Simulation summary

PtPdSi2(010) slab in No. 26, 18.2 Å film / revPBE / work function 4.49 eV